Calculated properties

transition-state theory on rev-vdW-DF2//r2SCAN+rVV10 gives the reaction Ru(dmbd)(CO)3 → Ru(dmbd)(CO)2* + CO (Ru(dmbd)(CO)3 = tricarbonyl(2,3-dimethylbutadiene)ruthenium) on fully OH-covered 4H-SiC(0001) with one OH on each top Si site (0.98 nm² cell, gas at 10 Pa) (remark: this method missed its lab check on sticking probabilities; from a constrained structure, not a true saddle; on the hexagonally stacked one of this polytype's two terraces; with estimated vibrations) a Arrhenius activation energy of the reaction from the adsorbed state (250 °C) of 2.04 eV, a log10 of the rate constant of the reaction from the adsorbed state in s⁻¹ (250 °C) of -8.6 and a log10 of the reaction probability per collision (250 °C) of -22.9.

transition-state theory on rev-vdW-DF2//r2SCAN+rVV10 gives the reaction C10H23Si* + H2O → C10H24OSi + H* at a full inhibitor layer of (dimethylamino)dimethyl(octyl)silane (bound by SiMe2(nOct)(NMe2) + H* → SiC10H23* + C2H7N; 2.8 per nm²) on OH-terminated amorphous SiO₂ (4.1 OH nm⁻²) (1.45 nm² cell, gas at 10 Pa) (remark: r2SCAN+rVV10 missed its lab check on layers' densities and losses; one patch of a glass that a learned potential made; the reference surface relaxed to a lower form; the slab has a lower form) a Arrhenius activation energy of the reaction from the adsorbed state (250 °C) of 0.98 eV, a log10 of the rate constant of the reaction from the adsorbed state in s⁻¹ (250 °C) of 0.5, a log10 of the reverse rate constant in s⁻¹ (250 °C) of 2.4, a Arrhenius activation energy of desorption of the gaseous product (250 °C) of 1.13 eV, a log10 of the rate constant of desorption of the gaseous product in s⁻¹ (250 °C) of 8.5 and a log10 of the reaction probability per collision (250 °C) of -12.4.

transition-state theory on r2SCAN+rVV10 gives the reaction Ru(acac)3 → C15H20O6Ru* + H* (by C-H scission; Ru(acac)3 = tris(acetylacetonato)ruthenium) on pristine Cu(111) (1.48 nm² cell, gas at 10 Pa) (remark: this method missed its lab check on sticking probabilities; a lower, reacted state exists; with estimated vibrations) a Arrhenius activation energy of the reaction from the adsorbed state (250 °C) of 0.70 eV, a log10 of the prefactor of the reaction from the adsorbed state in s⁻¹ (250 °C) of 12.6, a log10 of the rate constant of the reaction from the adsorbed state in s⁻¹ (250 °C) of 5.9, a log10 of the reverse rate constant in s⁻¹ (250 °C) of 2.4 and a log10 of the reaction probability per collision (250 °C) of -3.9.

transition-state theory on r2SCAN+rVV10 predicts that the reaction Mo(PhEt)2 → MoC8H10(H)* + C8H10* (addition of the surface's O-H to its PhEt ligand and its Mo, with what it took from the surface in brackets, in which further bonds part too; Mo(PhEt)2 = bis(ethylbenzene)molybdenum) on H/O/TiN(111) with a full O layer on the next-layer N sites and an H:O ratio of 1:3, H sitting on O (1.62 nm² cell, gas at 10 Pa) (remark: this method missed its lab check on sticking probabilities) has a Arrhenius activation energy of the reaction from the adsorbed state (250 °C) of 1.94 eV, a log10 of the prefactor of the reaction from the adsorbed state in s⁻¹ (250 °C) of 13.4, a log10 of the rate constant of the reaction from the adsorbed state in s⁻¹ (250 °C) of -5.3, a log10 of the reverse rate constant in s⁻¹ (250 °C) of -6.2 and a log10 of the reaction probability per collision (250 °C) of -12.0.

transition-state theory on HSE06-D3(BJ)//r2SCAN+rVV10 predicts that the reaction O-H* + Ru(EtCp)2 → O-Ru(EtCp)* + EtCpH (Ru(EtCp)2 = bis(ethylcyclopentadienyl)ruthenium) on hydroxylated rutile SnO₂(110) with terminal and bridging OH at 4.7 and 4.7 per nm² respectively (1.29 nm² cell, gas at 10 Pa) (remark: r2SCAN+rVV10 missed its lab check on sticking probabilities; an electron probably moves on adsorption; sensitive to the slab's thickness) has a Arrhenius activation energy of the reaction from the adsorbed state (250 °C) of 2.36 eV and a log10 of the rate constant of the reaction from the adsorbed state in s⁻¹ (250 °C) of -9.2.

transition-state theory on ωB97M-V//r2SCAN+rVV10 predicts that the reaction O-H* + HfCl4 → O-HfCl3* + HCl at a full inhibitor layer of hexafluoroacetylacetone (enol) (bound by Hhfac + OH* → C5HO2F6* + H2O; 2.5 per nm²), less one molecule per cell, on amorphous HfO2 with 6.7 OH per nm² (1.19 nm² cell, gas at 10 Pa) (remark: not checked against measurements; one patch of a glass that a learned potential made; the reference layer relaxed to a lower form; with estimated vibrations) has a Arrhenius activation energy of the reaction from the adsorbed state (250 °C) of 0.80 eV, a log10 of the rate constant of the reaction from the adsorbed state in s⁻¹ (250 °C) of 5.4, a log10 of the reverse rate constant in s⁻¹ (250 °C) of 10.4, a Arrhenius activation energy of desorption of the gaseous product (250 °C) of 0.50 eV, a log10 of the rate constant of desorption of the gaseous product in s⁻¹ (250 °C) of 9.4 and a log10 of the reaction probability per collision (250 °C) of 0.0.

transition-state theory on optB88-vdW//r2SCAN+rVV10 predicts that the reaction SiH3(NiPr2) → SiH2(NiPr2)* + H* (SiH3(NiPr2) = (diisopropylamino)silane) at a full inhibitor layer of aniline (bound by aniline → C6H6N* + ½ H2; 2.7 per nm²) on pristine W(110) (1.48 nm² cell, gas at 10 Pa) (remark: not checked against measurements; a higher saddle may lie on the way; an unconfirmed saddle; with estimated vibrations) has a Arrhenius activation energy of the reaction from the adsorbed state (250 °C) of 0.43 eV, a log10 of the rate constant of the reaction from the adsorbed state in s⁻¹ (250 °C) of 8.9, a log10 of the reverse rate constant in s⁻¹ (250 °C) of 10.4 and a log10 of the reaction probability per collision (250 °C) of 0.0.

transition-state theory on r2SCAN+rVV10 predicts that the reaction Ru(cymene)(chd) → Ru(cymene)* + chd (Ru(cymene)(chd) = (1,3-cyclohexadiene)(p-cymene)ruthenium) on amorphous MoO3 with 4.1 OH per nm² (a model of molybdenum's native oxide) (1.46 nm² cell, gas at 10 Pa) (remark: this method missed its lab check on sticking probabilities; a lower path may exist; an upper limit; from a constrained structure, not a true saddle; its electronic state is in doubt; one patch of a glass that a learned potential made; with estimated vibrations) has a Arrhenius activation energy of the reaction from the adsorbed state (250 °C) of 1.64 eV, a log10 of the prefactor of the reaction from the adsorbed state in s⁻¹ (250 °C) of 12.6, a log10 of the rate constant of the reaction from the adsorbed state in s⁻¹ (250 °C) of -3.2 and a log10 of the reaction probability per collision (250 °C) of -4.7.

transition-state theory on HSE06-D3(BJ)//r2SCAN+rVV10 gives the reaction [C4H10O3Si]H* + MoCl5 → [C4H10O3Si]MoCl4* + HCl at a full inhibitor layer of butyltrihydroxysilane (bound by Si(nBu)(OH)3 + NH2* → SiC4H11O3* + NH3; 3.4 per nm²) on amorphous Si₃N₄ surface with 4.3 NH₂ nm⁻² and 4.3 NH nm⁻² (1.16 nm² cell, gas at 10 Pa) (remark: not checked against measurements; from a constrained structure, not a true saddle; its edge-sharing tetrahedra may be unusually reactive; its electronic state is in doubt; one patch of a glass that a learned potential made; the slab has a lower form; with estimated vibrations) a Arrhenius activation energy of the reaction from the adsorbed state (400 °C) of 0.94 eV and a log10 of the rate constant of the reaction from the adsorbed state in s⁻¹ (400 °C) of 3.7.

transition-state theory on r2SCAN+rVV10 gives the reaction Si-H* + MoCl5 → Si-Cl* + MoHCl4 at a full inhibitor layer of butanethiol (bound by BuSH + NH2* → C4H9S* + NH3; 3.4 per nm²), less one molecule per cell, on NH₂/H-terminated Si(100)-(2×1) (one of each per dimer, all NH₂ on the same side of the dimer row) (1.18 nm² cell, gas at 10 Pa) (remark: not checked against measurements; an electron may have moved between the precursor and the surface; with estimated vibrations) a Arrhenius activation energy of the reaction from the adsorbed state (400 °C) of 0.94 eV, a log10 of the prefactor of the reaction from the adsorbed state in s⁻¹ (400 °C) of 13.4, a log10 of the rate constant of the reaction from the adsorbed state in s⁻¹ (400 °C) of 6.4, a log10 of the reverse rate constant in s⁻¹ (400 °C) of 9.1 and a log10 of the reaction probability per collision (400 °C) of -3.5.

transition-state theory on ωB97M-V//r2SCAN+rVV10 gives the reaction Ru(dmbd)(CO)3 → Ru(dmbd)(CO)2* + CO (Ru(dmbd)(CO)3 = tricarbonyl(2,3-dimethylbutadiene)ruthenium) on 2×1 reconstruction of the Si₀.₅Ge₀.₅ (100) surface terminated with one hydrogen per dimerized atom (1.22 nm² cell, gas at 10 Pa) (remark: r2SCAN+rVV10 missed its lab check on sticking probabilities; one random arrangement of the alloy; with estimated vibrations) a Arrhenius activation energy of the reaction from the adsorbed state (250 °C) of 1.66 eV, a log10 of the rate constant of the reaction from the adsorbed state in s⁻¹ (250 °C) of -2.3, a log10 of the reverse rate constant in s⁻¹ (250 °C) of 2.1 and a log10 of the reaction probability per collision (250 °C) of -14.5.

transition-state theory on rev-vdW-DF2//r2SCAN+rVV10 gives the reaction Ru(EtCp)2 → C14H17Ru* + H* (by C-H scission; Ru(EtCp)2 = bis(ethylcyclopentadienyl)ruthenium) at a full inhibitor layer of FC6H4NH2 (bound by FC6H4NH2 → C6H5NF* + ½ H2; 2.5 per nm²), less one molecule per cell, on pristine Ru(0001) (1.57 nm² cell, gas at 10 Pa) (remark: not checked against measurements; with estimated vibrations) a Arrhenius activation energy of the reaction from the adsorbed state (250 °C) of 0.37 eV, a log10 of the rate constant of the reaction from the adsorbed state in s⁻¹ (250 °C) of 9.3, a log10 of the reverse rate constant in s⁻¹ (250 °C) of 7.5 and a log10 of the reaction probability per collision (250 °C) of -1.7.

transition-state theory on optB88-vdW//r2SCAN+rVV10 gives the reaction [C4H9S]* + Hf(NMe2)4 → NMe2* + [C4H9S]Hf(NMe2)3 (Hf(NMe2)4 = tetrakis(dimethylamido)hafnium) at a full inhibitor layer of butanethiol (bound by BuSH + OH* → C4H9S* + H2O; 3.8 per nm²) on model ruthenium native oxide, disordered RuO₂ on Ru(0001), OH density 3.8 per nm² (1.57 nm² cell, gas at 10 Pa) (remark: not checked against measurements; from a constrained structure, not a true saddle; its electronic state is in doubt; one patch of a glass that a learned potential made; with estimated vibrations) a Arrhenius activation energy of the reaction from the adsorbed state (250 °C) of 1.55 eV, a log10 of the rate constant of the reaction from the adsorbed state in s⁻¹ (250 °C) of -4.9 and a log10 of the reaction probability per collision (250 °C) of -14.1.

transition-state theory on HSE06-D3(BJ)//r2SCAN+rVV10 predicts that the reaction Mo(CO)6 → MoC6O6* (in which the surface's O-H bond parts) on wurtzite-phase ZnO(0001) hydroxylated to a coverage of 5.6 bridge-bonded OH per nm² (1.08 nm² cell, gas at 10 Pa) (remark: r2SCAN+rVV10 missed its lab check on sticking probabilities; the polar slab has an unscreened field) has a Arrhenius activation energy of the reaction from the adsorbed state (250 °C) of 0.28 eV, a log10 of the rate constant of the reaction from the adsorbed state in s⁻¹ (250 °C) of 9.3, a log10 of the reverse rate constant in s⁻¹ (250 °C) of 1.6 and a log10 of the forward rate per site in s⁻¹, ignoring the reverse reaction (250 °C) of 1.4.

transition-state theory on r2SCAN+rVV10 gives the reaction C11H19O2* + H2 → Hthd + H* at a full inhibitor layer of 2,2,6,6-tetramethyl-3,5-heptanedione (enol) (bound by Hthd + OH* → C11H19O2* + H2O; 1.8 per nm²) on OH-terminated amorphous Al₂O₃ (7.2 OH nm⁻²) (1.11 nm² cell, gas at 10 Pa) (remark: this method missed its lab check on layers' densities and losses; a higher saddle may lie on the way; crowded by its periodic images; one patch of a glass that a learned potential made; the slab has a lower form) a Arrhenius activation energy of the reaction from the adsorbed state (250 °C) of 1.91 eV, a log10 of the prefactor of the reaction from the adsorbed state in s⁻¹ (250 °C) of 11.0, a log10 of the rate constant of the reaction from the adsorbed state in s⁻¹ (250 °C) of -7.4 and a log10 of the reaction probability per collision (250 °C) of -21.3.

transition-state theory on optB88-vdW//r2SCAN+rVV10 predicts that the reaction MoCl5 → MoCl4* + Cl* at a full inhibitor layer of aniline (bound by aniline → C6H6N* + H*; 3.6 per nm²), less one molecule per cell, on bare CoSi2(111), ending in a Si-Co-Si trilayer (1.10 nm² cell, gas at 10 Pa) (remark: not checked against measurements; from a constrained structure, not a true saddle; with estimated vibrations) has a Arrhenius activation energy of the reaction from the adsorbed state (400 °C) of 0.70 eV, a log10 of the rate constant of the reaction from the adsorbed state in s⁻¹ (400 °C) of 8.0, a log10 of the reverse rate constant in s⁻¹ (400 °C) of 2.4 and a log10 of the reaction probability per collision (400 °C) of 0.0.

transition-state theory on optB88-vdW//r2SCAN+rVV10 gives the reaction Hf(NMe2)4 → C8H23HfN4* + H* (by C-H scission; Hf(NMe2)4 = tetrakis(dimethylamido)hafnium) at a full inhibitor layer of (dimethylamino)trimethylsilane (bound by SiMe3(NMe2) → SiC5H14N* + ½ H2; 1.9 per nm²) on pristine Ir(111) (1.59 nm² cell, gas at 10 Pa) (remark: not checked against measurements; with estimated vibrations) a Arrhenius activation energy of the reaction from the adsorbed state (250 °C) of 1.19 eV, a log10 of the rate constant of the reaction from the adsorbed state in s⁻¹ (250 °C) of -3.7, a log10 of the reverse rate constant in s⁻¹ (250 °C) of 9.0 and a log10 of the reaction probability per collision (250 °C) of -14.1.

transition-state theory on r2SCAN+rVV10 gives the reaction AlCl3 → AlCl* + Cl* + Cl* at a full inhibitor layer of butanethiol (bound by BuSH → C4H9S* + ½ H2; 5.9 per nm²) on pristine Mo(110) (1.54 nm² cell, gas at 10 Pa) (remark: not checked against measurements; from a constrained structure, not a true saddle; the inhibitors move aside, over an unknown barrier; the top may be a constrained point on the way into the layer; with estimated vibrations) a Arrhenius activation energy of the reaction from the adsorbed state (250 °C) of 2.14 eV, a log10 of the prefactor of the reaction from the adsorbed state in s⁻¹ (250 °C) of 12.6, a log10 of the rate constant of the reaction from the adsorbed state in s⁻¹ (250 °C) of -8.0, a log10 of the reverse rate constant in s⁻¹ (250 °C) of -0.4 and a log10 of the forward rate per site in s⁻¹, ignoring the reverse reaction (250 °C) of -15.8.

transition-state theory on rev-vdW-DF2//r2SCAN+rVV10 predicts that the reaction C2H5O* + H2O → EtOH + OH* at a full inhibitor layer of ethanol (bound by EtOH → C2H5O* + ½ H2; 5.4 per nm²) on pristine Co(0001) (1.47 nm² cell, gas at 10 Pa) (remark: r2SCAN+rVV10 missed its lab check on layers' densities and losses; includes a rearrangement of the surface; the top comes before the co-reactant splits) has a Arrhenius activation energy of the reaction from the adsorbed state (250 °C) of 0.15 eV and a log10 of the rate constant of the reaction from the adsorbed state in s⁻¹ (250 °C) of 11.3.

transition-state theory on HSE06-D3(BJ)//r2SCAN+rVV10 predicts that the reaction Ru(tmm)(CO)3 → C7H5O3Ru* + H* (by C-H scission, and then H2O leaves to the gas; Ru(tmm)(CO)3 = tricarbonyl(trimethylenemethane)ruthenium) at a full inhibitor layer of (dimethylamino)trimethylsilane (bound by SiMe3(NMe2) + H* → SiC3H9* + C2H7N; 2.8 per nm²), less one molecule per cell, on Co native oxide surface model: wurtzite CoO(0001), 5.7 OH/nm², all bridging (1.40 nm² cell, gas at 10 Pa) (remark: not checked against measurements; with estimated vibrations) has a Arrhenius activation energy of the reaction from the adsorbed state (250 °C) of 1.22 eV, a log10 of the rate constant of the reaction from the adsorbed state in s⁻¹ (250 °C) of 0.5, a log10 of the reverse rate constant in s⁻¹ (250 °C) of 8.8, a Arrhenius activation energy of desorption of the gaseous product (250 °C) of 0.83 eV, a log10 of the rate constant of desorption of the gaseous product in s⁻¹ (250 °C) of 8.8 and a log10 of the reaction probability per collision (250 °C) of -10.2.

transition-state theory on optB88-vdW//r2SCAN+rVV10 gives the reaction Hf(MeCp)2Me(OMe) → Hf(MeCp)2(OMe)* + Me* (Hf(MeCp)2Me(OMe) = methoxo(methyl)bis(methylcyclopentadienyl)hafnium) on pristine Pt(111) (1.07 nm² cell, gas at 10 Pa) (remark: r2SCAN+rVV10 missed its lab check on sticking probabilities; a higher saddle may lie on the way; an approximate top, which may be no true saddle; its electronic state is in doubt; the saddle may be that of another motion; with estimated vibrations) a Arrhenius activation energy of the reaction from the adsorbed state (250 °C) of 0.25 eV, a log10 of the rate constant of the reaction from the adsorbed state in s⁻¹ (250 °C) of 10.6, a log10 of the reverse rate constant in s⁻¹ (250 °C) of -1.8 and a log10 of the reaction probability per collision (250 °C) of 0.0.

transition-state theory on rev-vdW-DF2//r2SCAN+rVV10 predicts that the reaction Ru(EtCp)2 → C14H17Ru* + H* (by C-H scission; Ru(EtCp)2 = bis(ethylcyclopentadienyl)ruthenium) at a full inhibitor layer of aniline (bound by aniline → C6H6N* + ½ H2; 3.0 per nm²), less one molecule per cell, on pristine Rh(111) (0.99 nm² cell, gas at 10 Pa) (remark: not checked against measurements; its electronic state is in doubt; r2SCAN+rVV10's magnetism here may be an artefact; with estimated vibrations) has a Arrhenius activation energy of the reaction from the adsorbed state (250 °C) of 0.30 eV, a log10 of the rate constant of the reaction from the adsorbed state in s⁻¹ (250 °C) of 10.1, a log10 of the reverse rate constant in s⁻¹ (250 °C) of 7.8 and a log10 of the reaction probability per collision (250 °C) of -0.4.

transition-state theory on optB88-vdW//r2SCAN+rVV10 gives the reaction MoF5* + H2 → MoHF4* + HF on Cu₂O(100) bearing 5.6 bridging OH per nm², as a model of copper's native oxide, with the product of MoF₆ reacting at O-H* to give O-MoF₅* and HF (1.43 nm² cell, gas at 10 Pa) (remark: not checked against measurements; a lower path may exist; a spin crossing wasn't calculated; the precursor's own reaction is doubtful; the saddle covers only part of the step) a Arrhenius activation energy of the reaction from the adsorbed state (250 °C) of 1.28 eV, a log10 of the rate constant of the reaction from the adsorbed state in s⁻¹ (250 °C) of -1.6, a log10 of the reverse rate constant in s⁻¹ (250 °C) of 11.6 and a log10 of the reaction probability per collision (250 °C) of -17.3.

transition-state theory on r2SCAN+rVV10 predicts that the reaction MoO2Cl2 → MoO2Cl* + Cl* on bare β-Mo2N(001) (1.44 nm² cell, gas at 10 Pa) (remark: this method missed its lab check on sticking probabilities; its electronic state is in doubt; r2SCAN+rVV10's magnetism here may be an artefact; the slab has a lower form) has a Arrhenius activation energy of the reaction from the adsorbed state (250 °C) of 0.38 eV, a log10 of the prefactor of the reaction from the adsorbed state in s⁻¹ (250 °C) of 13.0, a log10 of the rate constant of the reaction from the adsorbed state in s⁻¹ (250 °C) of 9.4, a log10 of the reverse rate constant in s⁻¹ (250 °C) of 12.0 and a log10 of the forward rate per site in s⁻¹, ignoring the reverse reaction (250 °C) of 4.2.